TaTe4I (P-1)
functional: PET-OMAD-S+D3(BJ) (machine-learned potential)
remark: doubtful: it relaxed to a cell whose proportions differ from the given one's by over 8%
formation enthalpy: -0.33 eV atom⁻¹

W2N (P63/mmc), substitutional C impurity at the N site, 1/8 substitution
functional: PBEsol
electronic DOS in a window of about ±0.4 eV centered on the Fermi energy: 0.538 states/eV per atom

HfPd9Zn2 (P4/mmm), substitutional Pt impurity at the Pd site (site 2 of 4), 1/36 substitution
functional: PBEsol
electronic DOS in a window of about ±0.4 eV centered on the Fermi energy: 0.802 states/eV per atom

SrCu2Sn (P63/mmc)
functional: PBEsol
K_0: 55 GPa